First-principles data

We ran PBEsol on HSE06 geometries on the As-vacancy pair (As_Si–Va_Si) in 4H-SiC (4H polytype, charge -1, spin 1, on the quasi-cubic site of Si and the quasi-cubic site of Si, about C1 symmetry, nucleus: Si with 4 C at 1.83 to 1.90 Å, 1.83 Å from the atom with the most spin, the higher in isotropic coupling's size of 2 such) and found that its net spin on the atom (in its Voronoi cell) is 0.011 electrons. When the C-Pt pair (C_Si–Pt_Si) in Si (charge -1, spin 1/2, about Cs symmetry, nucleus: Pt with 1 C at 2.19 Å and 3 Si at 2.34 to 2.40 Å, part of the defect and with the most spin) is calculated with DD-PBE0 on HSE06 geometries, the net spin on the atom (in its Voronoi cell) is 0.219 electrons. When Y on Hf's site in monoclinic HfO2 (space group P21/c) (charge 0, spin 1/2, about C1 symmetry, nucleus: Hf with 7 O at 2.05 to 2.25 Å, 3.52 Å from the atom with the most spin) is calculated with HSE (remark: a lower, rearranged state exists), the net spin on the atom (in its Voronoi cell) is -0.002 electrons and the net d spin on the atom (in its PAW sphere) is -0.002 electrons. We ran HSE on Mn substituting for Si (Mn_Si) in β-Si3N4 (charge -1, spin 2, about Cs symmetry, nucleus: Si with 4 N at 1.70 to 1.74 Å, 2.99 Å from the atom with the most spin) and found that its net spin on the atom (in its Voronoi cell) is 0.006 electrons, its net s spin on the atom (in its PAW sphere) is 0.002 electrons, its net p spin on the atom (in its PAW sphere) is 0.003 electrons and its net d spin on the atom (in its PAW sphere) is 0.001 electrons.